[DFT-LDA] Sc3GeS2, (001)-oriented slab, ≈11-Å-thick layer, film plane {110} in the underlying cubic frame: average DOS within approximately ±0.2 eV of the Fermi level = 0.413 states/eV per atom
[HISS] SrH2O2 in Pnma, substitutional potassium impurity at the strontium site (K_Sr), 1/8 substitution: theoretical maximum gap around the Fermi energy = 5.838 eV, theoretical HOMO-LUMO gap = 0.553 eV, total spin moment ms of the cell = 1 μ_B, largest single-site spin moment (m_max) = 0.214 μ_B
[WC] Sc3Se2S2 in C2/m, (110) surface, 7.0 Å film (remark: doubtful: it includes the strain energy of another functional's geometry): surface energy σ = 0.90 J m-2
[hybrid DFT (HSE06)] Sc3HfC2Sb2 in P3m1, substitutional zirconium impurity at the scandium site (Zr_Sc) (site 2 of 3), 1/12 substitution: substitution energy = -0.06 eV
[DFT (r2SCAN)] ZnGa2SnN4 in Pmm2, substitutional lead impurity at the tin site (Pb_Sn), 1/4 substitution: unit-cell edge length a = 3.292 Å, cell length b = 6.569 Å, lattice parameter c = 4.650 Å, average distance from the dopant site to its 4 nearest neighbors = 2.164 Å, per-atom volume change ΔV/V0 = 0.989 %
[SCAN] InGaAl2Se6 in Cm (remark: doubtful: it includes the strain energy of another functional's geometry): ΔEf = -0.75 eV/atom
[DFT-LDA] ScCu2Al3 in P6/mmm, neutral copper monovacancy (V_Cu), 36-atom host supercell: average DOS within approximately ±0.4 eV of the Fermi level = 0.316 states/eV per atom
[hybrid DFT (HSE06)] HfZrMoZn in P4mm, substitutional vanadium impurity at the zirconium site, 1/8 substitution: average DOS within approximately ±0.4 eV of the Fermi level = 0.682 states/eV per atom
[DFT (r2SCAN)] B5P2AsSb2 in R3m: unit-cell edge length a = 3.454 Å, lattice parameter c = 42.43 Å, density ρ = 4.936 g/cc, mean NN distance = 2.037 Å, shortest nearest-neighbor distance = 1.928 Å
[mBEEF] CrIr3(111) in Pm-3m, 6.5-Å-thick slab (remark: doubtful): spin polarization around the Fermi energy = 11.20 %
[DFT (PBEsol)] InSbSe, substitutional tellurium impurity at the antimony site (Te_Sb) (site 2 of 2) in a sheet, 1/12 substitution (remark: doubtful): E_vac − EF = 3.75 eV
[DFT (r2SCAN)] Rb2KNbO4 in I-42m, substitutional barium impurity at the potassium site (Ba_K), 1/4 substitution: substitution energy = -0.23 eV
[DFT (PBEsol)] Ba5Ag in P4/mmm, Mg substituting for Ag, 1 in 4: substitution energy = 0.44 eV
[DFT (r2SCAN)] NiCu2Al3 in P4/mmm, substitutional lithium impurity at the copper site (Li_Cu), 1/8 substitution: substitution energy = 0.17 eV
[MACE-MPA-0 (machine-learned potential)] WCoGe in Pnma: θD from elastic constants = 332.2 K
[hybrid DFT (HSE06)] W3MoGe2Si6 in C2/m, substitutional aluminum impurity at the silicon site (Al_Si) (next to 3 Mo, 5 Si and 2 W), 1/18 substitution: average DOS within approximately ±0.4 eV of the Fermi level = 0.135 states/eV per atom
[DFT-LDA] CoIn2 in I4/mcm, (101) surface, 8.4 Å film (remark: doubtful: it includes the strain energy of another functional's geometry): surface energy σ = 1.11 J m-2
[DFT-LDA] Fe12Co3Ni in Pm-3m: shear sound speed (polycrystalline) = 3.465 km/s, θD from elastic constants = 524.9 K
[vdW-DF3-opt2] Pd6Se7Cl in Pm, far pair (remark: doubtful: it includes the strain energy of another functional's geometry): pair interaction energy E_int (negative values indicate attraction) = -0.051 eV
[GAM] Ta2VMn3 in P63/mmc (remark: doubtful): average volume per atom = 14.1 Å^3/atom
[hybrid DFT (HSE06)] Ti10Al3Sb3 in P-62m, substitutional cadmium impurity at the antimony site (Cd_Sb), 1/6 substitution: substitution energy = 2.45 eV
[vdW-DF3-opt1] LaPd5P in P4/mmm: average DOS within approximately ±0.4 eV of the Fermi level = 0.371 states/eV per atom
[WC] YScPd2Ga2(11-20) in P-3m1, 6.6-Å-thick slab: E_vac − EF = 3.67 eV
[HISS] scheelite-type LuVO4 in I41/a, (101) surface, 4.5 Å film: ionization potential = 8.75 eV